Simulation summary

formula & case & theory & remark & result \\
\hline
the reaction CHNH* → CNH* + H* on Al-terminated θ-CuAl2(001) & - & harmonic transition-state theory on r²SCAN+rVV10//rev-vdW-DF2 & the same calculation in rev-vdW-DF2 missed its lab check on barriers & 200 °C forward rate constant, log10(k/s⁻¹) -3.5; 300 °C forward rate constant, log10(k/s⁻¹) -0.6; 400 °C forward rate constant, log10(k/s⁻¹) 1.4; log10 of the reverse reaction rate per site in s⁻¹ at unit coverages and 300 °C 8.5 \\
reaction of adsorbed Hf(NH₃)I₃ to give adsorbed Hf(NH₂)(HI)I₂ on a slab of HfN(100) terminated by Hf/N & - & harmonic transition-state theory on optB88-vdW//rev-vdW-DF2 & the same calculation in rev-vdW-DF2 missed its lab check on barriers; the program warned about an electronic state & 200 °C forward rate constant, log10(k/s⁻¹) -2.2; 300 °C forward rate constant, log10(k/s⁻¹) 0.5; 400 °C forward rate constant, log10(k/s⁻¹) 2.4; log10 of the reverse rate coefficient in s⁻¹ at 300 °C 6.5 \\
reaction Si2* → 2 Si* on Si-terminated tetragonal MoSi2(112) & - & harmonic transition-state theory on r²SCAN+rVV10//rev-vdW-DF2 & the same calculation in rev-vdW-DF2 missed its lab check on barriers; the surface itself rearranges; the saddle has no imaginary mode on a rigid slab & 200 °C forward rate constant, log10(k/s⁻¹) 9.6; 300 °C forward rate constant, log10(k/s⁻¹) 10.2; 400 °C forward rate constant, log10(k/s⁻¹) 10.6 \\
surface reaction SiH₃N(C(CH₃)(NCH(CH₃)₂))(CH(CH₃)₂)(ads) → SiH₂N(C(CH₃)(NCH(CH₃)₂))(CH(CH₃)₂)(ads) + H(ads) on NiSi(111) with Ni/Si termination & - & harmonic transition-state theory on r²SCAN+rVV10//rev-vdW-DF2 & the same calculation in rev-vdW-DF2 missed its lab check on barriers & 200 °C forward rate constant, log10(k/s⁻¹) 11.0; 300 °C forward rate constant, log10(k/s⁻¹) 11.3; 400 °C forward rate constant, log10(k/s⁻¹) 11.5; log10 of the reverse reaction rate per site in s⁻¹ at unit coverages and 300 °C -3.1; log10 of the reactive uptake coefficient per gas-surface collision at T = 300 °C 0.0 \\
reaction CH₃C(CH₃)N* + O* → CH₃C(CH₂)N* + OH* on the Mo(111) surface & - & harmonic transition-state theory on optB88-vdW//rev-vdW-DF2 & the same calculation in rev-vdW-DF2 missed its lab check on barriers & log10 of the forward rate constant in site⁻¹ s⁻¹ at 200 °C and unit coverages 5.6; log10 of the forward rate constant in site⁻¹ s⁻¹ at 300 °C and unit coverages 6.9; log10 of the forward rate constant in site⁻¹ s⁻¹ at 400 °C and unit coverages 7.8; log10 of the reverse reaction rate per site in s⁻¹ at unit coverages and 300 °C 8.1 \\
reaction RuO(hfac)* → Ru(hfac)* + O* on Ru(0001) & hfac: hexafluoroacetylacetonate & harmonic transition-state theory on optB88-vdW//rev-vdW-DF2 & the same calculation in rev-vdW-DF2 missed its lab check on barriers & 200 °C forward rate constant, log10(k/s⁻¹) 7.8; 300 °C forward rate constant, log10(k/s⁻¹) 8.6; 400 °C forward rate constant, log10(k/s⁻¹) 9.2; log10 of the reverse reaction rate per site in s⁻¹ at unit coverages and 300 °C 6.6 \\
decomposition of surface-bound CCOH to surface-bound CCO and hydrogen adatom on Rh(211) & - & harmonic transition-state theory on optB88-vdW//rev-vdW-DF2 & the same calculation in rev-vdW-DF2 missed its lab check on barriers & 200 °C forward rate constant, log10(k/s⁻¹) 3.2; 300 °C forward rate constant, log10(k/s⁻¹) 5.0; 400 °C forward rate constant, log10(k/s⁻¹) 6.2; log10 of the reverse reaction rate per site in s⁻¹ at unit coverages and 300 °C 1.9 \\
the reaction Ti(CH3)Cl3* + AlH2* → Ti(CH3)Cl2* + AlH2Cl* on Al-terminated γ-TiAl(110) & - & harmonic transition-state theory on r²SCAN+rVV10//rev-vdW-DF2 & the same calculation in rev-vdW-DF2 missed its lab check on barriers; the slab's lower magnetic state isn't used & log10 of the forward rate constant in site⁻¹ s⁻¹ at 200 °C and unit coverages 8.6; log10 of the forward rate constant in site⁻¹ s⁻¹ at 300 °C and unit coverages 9.4; log10 of the forward rate constant in site⁻¹ s⁻¹ at 400 °C and unit coverages 9.9 \\
SiI₄(ads) → SiI₃(ads) + I(ads) on CoSi(100) with mixed Co/Si termination & - & harmonic transition-state theory on optB88-vdW//rev-vdW-DF2 & the same calculation in rev-vdW-DF2 missed its lab check on barriers; an adsorbate has partly split; further bonds break past the saddle & 200 °C forward rate constant, log10(k/s⁻¹) 12.1; 300 °C forward rate constant, log10(k/s⁻¹) 12.2; 400 °C forward rate constant, log10(k/s⁻¹) 12.2 \\
reaction Ti(CH3CH(CH3)O)N* → TiN* + CH3CH(CH3)O* on N/Ti-terminated TiN(100) & - & harmonic transition-state theory on optB88-vdW//rev-vdW-DF2 & the same calculation in rev-vdW-DF2 missed its lab check on barriers & 200 °C forward rate constant, log10(k/s⁻¹) -4.3; 300 °C forward rate constant, log10(k/s⁻¹) -1.3; 400 °C forward rate constant, log10(k/s⁻¹) 0.8; log10 of the reverse reaction rate per site in s⁻¹ at unit coverages and 300 °C 8.5 \\
bromine transfer from adsorbed Ta(NH₂)Br₃ to the N-terminated ε-TaN(10-11) surface to form adsorbed Ta(NH₂)Br₂ & - & harmonic transition-state theory on r²SCAN+rVV10//rev-vdW-DF2 & the same calculation in rev-vdW-DF2 missed its lab check on barriers; no saddle, as the path falls straight to the products & 200 °C forward rate constant, log10(k/s⁻¹) 12.8; 300 °C forward rate constant, log10(k/s⁻¹) 12.7; 400 °C forward rate constant, log10(k/s⁻¹) 12.7; log10 of the reverse reaction rate per site in s⁻¹ at unit coverages and 300 °C 6.3 \\
cyclo[C(O)CH₂CHCHCHCHCHCH](ads) + O(ads) → cyclo[C(O)CHCHCHCHCHCHCH](ads) + OH(ads) on Cu(111) & - & harmonic transition-state theory on r²SCAN+rVV10//rev-vdW-DF2 & the same calculation in rev-vdW-DF2 missed its lab check on barriers & log10 of the forward rate constant in site⁻¹ s⁻¹ at 200 °C and unit coverages 5.4; log10 of the forward rate constant in site⁻¹ s⁻¹ at 300 °C and unit coverages 6.8; log10 of the forward rate constant in site⁻¹ s⁻¹ at 400 °C and unit coverages 7.7; log10 of the reverse reaction rate per site in s⁻¹ at unit coverages and 300 °C 1.8 \\